Calculated properties

Compound	Case	Theory	Average Mg–N bond length over 3 bonds to the defect Mg [Å]	net integrated spin magnetization [μ_B]
beta-N4Si3	Mg at the Si position (MgSi), Cs-symmetric defect, net charge -1	r2SCAN	1.924	1